Simulation summary

BN (F-43m), Ni substituting for B (Ni_B), charge -1, spin 1, about Cs symmetry, nucleus: B with 4 N at 1.51 to 1.59 Å, 2.58 Å from the atom with the most spin, mean of 2 alike
functional: r2SCAN on HSE06 geometries
quadrupole coupling eQVzz/h of ¹¹B: -0.57 MHz
net spin on the atom (in its Voronoi cell): 0.004 electrons

diamond (C), O–B complex (O_C–B_C), charge 0, spin 1/2, about Cs symmetry, nucleus: B with 3 C at 1.56 to 1.58 Å and 1 O at 1.58 Å, part of the defect, 2.81 Å from the atom with the most spin
functional: DFT-HSE06
quadrupole coupling eQVzz/h of ¹¹B: 3.53 MHz
field-gradient asymmetry η: 0.05
net spin on the atom (in its Voronoi cell): 0.002 electrons